Simulation summary

Formula	Case	Method	Remark	E_ads − E_ads(clean surface), positive if weaker [eV]
H adatom on Ru(0001) precovered with 15.7 Si atoms per nm²	surface cell area 1.59 nm²	r2SCAN+rVV10//rev-vdW-DF2	the same calculation in rev-vdW-DF2 missed its lab check on clean surfaces; the search may have missed a lower arrangement of the layer; the clean surface's cell may differ in width	0.22
Mo(CO)₃ on Mo(110) with 11.4 preadsorbed O atoms per nm²	surface cell area 1.75 nm²	optB88-vdW//rev-vdW-DF2	the same calculation in rev-vdW-DF2 missed its lab check on clean surfaces; the layer rearranges into a higher form than its reference, and a lower one may exist; the layer has a lower arrangement that the search missed; the clean surface's cell may differ in width	2.67